| Formula | System | Functional | Remark | Ga 1s BE shift (initial state only) vs. mean Ga BE of the defect-free film [eV] | Initial-state chemical shift of the Ga 1s XPS binding energy from the same atom's defect-free value [eV] |
|---|---|---|---|---|---|
| melt-quenched amorphous InGaZnO4 (quench rate 270 K/ps) | Ga atom (bonded to 4 O; 2.72 Å from the defect) at interstitial H (charge -1; as H on metal; nearest metals Ga at 1.8 Å, Zn at 1.8 Å, Zn at 2.0 Å, Ga at 2.7 Å and In at 3.5 Å) | r2SCAN | not checked against measurements; a learned potential made the glass; usually not the lowest form at this charge; without the cell's charged background, about 0.2 eV higher per unit of positive charge; with the core hole its sign may differ | 0.03 | 0.01 |
| amorphous In-Ga-Zn oxide (In:Ga:Zn = 1:3:2) | Ga atom (bonded to 4 O; 3.61 Å from the defect) at an O vacancy holding one H (charge +1; as H on metal; the missing O was bonded to 1 In, 1 Ga and 2 Zn; nearest metals Ga at 1.8 Å, Zn at 1.9 Å, In at 2.4 Å, Zn at 2.6 Å and Ga at 3.6 Å) | r2SCAN | not checked against measurements; a learned potential made the glass; without the cell's charged background, about 0.2 eV higher per unit of positive charge; with the core hole its sign may differ | 0.69 | -0.01 |
| a-InGaZnO (In:Ga:Zn = 2:1:1) | Ga atom (bonded to 4 O; 3.20 Å from the defect) at interstitial H (charge -1; as H on metal; nearest metals In at 1.8 Å, Ga at 2.6 Å, Zn at 2.7 Å, Zn at 2.7 Å and In at 2.7 Å) | r2SCAN | not checked against measurements; a learned potential made the glass; usually not the lowest form at this charge; includes a lasting rearrangement of the glass; without the cell's charged background, about 0.2 eV higher per unit of positive charge; with the core hole its sign may differ | 0.06 | -0.01 |
| a-InGaZnO (In:Ga:Zn = 1:2:1) | Ga atom (bonded to 4 O; 3.78 Å from the defect) at interstitial H (charge +1; as a hydroxyl; nearest metals Ga at 2.3 Å, Zn at 2.4 Å, Ga at 2.5 Å, Zn at 2.7 Å and Ga at 2.9 Å) | r2SCAN | not checked against measurements; a learned potential made the glass; without the cell's charged background, about 0.2 eV higher per unit of positive charge; with the core hole its sign may differ | 0.33 | 0.02 |
| amorphous form of Ga2O3 | Ga atom (bonded to 5 O; to 6 O without the defect; 2.58 Å from the defect) at an O vacancy (charge +2; the missing O was bonded to 4 Ga; nearest metals Ga at 1.9 Å, Ga at 2.1 Å, Ga at 2.4 Å, Ga at 2.6 Å and Ga at 3.1 Å) | r2SCAN | not checked against measurements; a learned potential made the glass; without the cell's charged background, about 0.2 eV higher per unit of positive charge; with the core hole its sign may differ | 0.28 | 0.39 |
| amorphous ternary oxide containing indium and gallium in a mole ratio of 1 to 1 | Ga atom (bonded to 4 O; 2.63 Å from the defect) at interstitial H (charge +1; as a hydroxyl; nearest metals Ga at 2.5 Å, Ga at 2.6 Å, In at 2.7 Å, In at 3.0 Å and In at 3.0 Å) | r2SCAN | not checked against measurements; a learned potential made the glass; without the cell's charged background, about 0.2 eV higher per unit of positive charge; with the core hole its sign may differ | -0.09 | 0.10 |
| amorphous ternary oxide containing gallium and zinc in a mole ratio of 1 to 2 | Ga atom (bonded to 4 O; 3.39 Å from the defect) at interstitial H (charge -1; as H on metal; nearest metals Zn at 1.6 Å, Zn at 1.8 Å, Zn at 2.8 Å, Zn at 3.2 Å and Ga at 3.3 Å) | r2SCAN | not checked against measurements; a learned potential made the glass; usually not the lowest form at this charge; includes a lasting rearrangement of the glass; without the cell's charged background, about 0.2 eV higher per unit of positive charge; with the core hole its sign may differ | -0.64 | -0.03 |
| amorphous ternary oxide containing indium and gallium in a mole ratio of 1 to 5 | Ga atom (bonded to 4 O; 3.05 Å from the defect) at an O vacancy holding one H (charge -1; as H on metal; the missing O was bonded to 3 Ga; nearest metals Ga at 1.6 Å, In at 1.8 Å, Ga at 2.1 Å, Ga at 3.1 Å and Ga at 3.4 Å) | r2SCAN | not checked against measurements; a learned potential made the glass; metals trap two of the electrons, and in HSE06 such forms are almost never as stable as charge +1; without the cell's charged background, about 0.2 eV higher per unit of positive charge; with the core hole its sign may differ | 0.30 | 0.10 |
| amorphous ternary oxide containing gallium and zinc in a mole ratio of 5 to 1 | Ga atom (bonded to 4 O; to 5 O without the defect; 3.09 Å from the defect) at interstitial H (charge -1; as a hydroxyl; nearest metals Ga at 2.6 Å, Zn at 2.7 Å, Ga at 3.1 Å, Ga at 3.2 Å and Ga at 3.3 Å) | r2SCAN | not checked against measurements; a learned potential made the glass; metals trap two of the electrons, and in HSE06 such forms are almost never as stable as charge +1; includes a lasting rearrangement of the glass; without the cell's charged background, about 0.2 eV higher per unit of positive charge; with the core hole its sign may differ | 0.05 | -0.04 |
| a-InGaZnO (In:Ga:Zn = 1:3:6) | Ga atom (bonded to 4 O; 3.88 Å from the defect) at an O vacancy holding one H (charge +1; as H on metal; the missing O was bonded to 1 In and 2 Zn; nearest metals Zn at 1.9 Å, In at 2.1 Å, Zn at 2.4 Å, Zn at 3.0 Å and Zn at 3.0 Å) | r2SCAN | not checked against measurements; a learned potential made the glass; without the cell's charged background, about 0.2 eV higher per unit of positive charge; with the core hole its sign may differ | 0.21 | 0.06 |
| a-InGaZnO (In:Ga:Zn = 1:4:1) | Ga atom (bonded to 4 O; 2.42 Å from the defect) (the higher in shift of 2 such) at interstitial H (charge -1; as a hydroxyl; nearest metals Ga at 2.4 Å, Ga at 2.4 Å, Ga at 2.4 Å, Ga at 2.5 Å and Ga at 2.8 Å) | r2SCAN | not checked against measurements; a learned potential made the glass; it may ionize in a larger cell; metals trap two of the electrons, and in HSE06 such forms are almost never as stable as charge +1; without the cell's charged background, about 0.2 eV higher per unit of positive charge; with the core hole its sign may differ | 0.71 | 0.19 |
| a-InGaZnO (In:Ga:Zn = 2:3:1) | Ga atom (neighbours O at 1.79, 1.80, 1.87 and 1.91 Å; nearest metal Zn at 2.93 Å; 2.42 Å from the defect) at interstitial H (charge +1; as a hydroxyl; nearest metals Ga at 2.4 Å, Ga at 2.5 Å, Ga at 2.8 Å, Ga at 2.8 Å and In at 3.2 Å) | r2SCAN | not checked against measurements; a learned potential made the glass; without the cell's charged background, about 0.2 eV higher per unit of positive charge; with the core hole its sign may differ | 0.36 | 0.46 |